First-principles data

TaNCl2_ad on N-term. ε-TaN(10-11) by rev-vdW-DF2 (remark: some starts fell apart, so it may be short-lived) -> shortest Ta–N bond length between adsorbate and surface 2.26 Å, nearest-neighbor distance from adsorbate Ta to surface Ta 2.75 Å, shortest Cl–Ta bond length between adsorbate and surface 2.53 Å, shortest N–Ta bond length between adsorbate and surface 2.05 Å, longest Ta-Cl bond length in the adsorbate 2.46 Å, Ta–N bond length in the adsorbate 1.89 Å
gallium mononitride (GaN), vacant Ga site paired with O substituting for N, charge -2, atom: Ga with 1 O at 1.90 Å and 3 N at 1.92 to 1.95 Å, 1.9 Å from the defect by r²SCAN -> net Bader charge on Ga in the ground state 1.68 e, change in Ga Bader charge relative to the perfect crystal 0.07 e
amorphous multicomponent oxide with In, Ga and Zn cations in a mole ratio of 2:1:1, O atom (neighbours Zn at 1.99 Å (which has 4 O), Ga at 2.03 Å (5 O), In at 2.13 Å (5 O), In at 2.15 Å (5 O)), no defects, quench #1 by LAK ΔSCF on r²SCAN geometries (remark: not checked against measurements; a learned potential made the glass) -> O 1s core-level binding energy shift relative to the O average in the defect-free film 0.41 eV
Si(100)-(2×1), with one H on each dimer atom, N atom (in N2, which has no bond to the surface; bonded to N; one of 2 alike) of reacted N2O (split into N2 (with no bond to the surface) and O (on Si)), coverage 0.85 per nm² by HSE06 ΔSCF on r²SCAN+rVV10 geometries (remark: other products may be lower; less sure, as electrons probably drifted into a level that the hole pulls down; a charge-transfer final state, so the main line may lie higher) -> N 1s core-electron binding energy (CEBE) from the adsorbate-free substrate's vacuum level on a scale anchored to one measured line 406.47 eV